SG4 gives ZnAg2La6 (P-3m1, trigonal) (remark: doubtful: it includes the strain energy of another functional's geometry) a formation energy per atom of -0.09 eV per atom.
DFT-r2SCAN gives Y2Nb3C4 (C2/m) a formation energy per atom of -0.68 eV per atom.
DFT-HSE06 predicts that Al3CuNi (P3m1, trigonal) (remark: doubtful: it includes the strain energy of another functional's geometry) has a formation energy per atom of -0.47 eV per atom.
r2SCAN+SOC gives Ti5ZrC6 (C2/m, monoclinic) (remark: doubtful: it includes the strain energy of another functional's geometry) a formation energy per atom of -1.00 eV per atom.
BLYP predicts that MgSc2Zn (Fm-3m) (remark: doubtful: it includes the strain energy of another functional's geometry) has a formation energy per atom of -0.17 eV per atom.
DFT-HSE06 predicts that CaMg2CdTe2Se2 (I4/mmm) has a formation energy per atom of -1.15 eV per atom.
TM gives Ta2Pt (I4/mmm) (remark: doubtful: it includes the strain energy of another functional's geometry) a formation energy per atom of -0.41 eV per atom.
MACE-MPA-0 (machine-learned potential) gives Zn3MgO4 (I4/mmm, tetragonal) a formation energy per atom of -1.79 eV per atom.
DFT (LDA) predicts that Ru4Ni (Immm) (remark: doubtful: it includes the strain energy of another functional's geometry) has a formation energy per atom of 0.12 eV per atom.
DFT-PBEsol gives Ni3Cu3Pt4Ir4 (P1, triclinic) a formation energy per atom of 0.04 eV per atom.
SevenNet-0 (machine-learned potential) predicts that Pb4SSe2Te (P4/mmm, tetragonal) has a formation energy per atom of -0.51 eV per atom.
rVV10 gives PdCoSb4 (P21/c) a formation energy per atom of -0.14 eV per atom.
DFT (LDA) predicts that Bi3Mg2Sr4P (Cm, monoclinic) (remark: doubtful: it includes the strain energy of another functional's geometry) has a formation energy per atom of -0.93 eV per atom.
vdW-DF-cx gives In3Rh7 (C2/m, monoclinic) (remark: doubtful: it includes the strain energy of another functional's geometry) a formation energy per atom of -0.13 eV per atom.
vdW-DF-cx gives AuK2I3Br2 (P-1, triclinic) (remark: doubtful: it includes the strain energy of another functional's geometry) a formation energy per atom of -1.19 eV per atom.
rMS-RPBEl predicts that Pt4Ca3Si2 (C2/m, monoclinic) (remark: doubtful: it includes the strain energy of another functional's geometry) has a formation energy per atom of -0.86 eV per atom.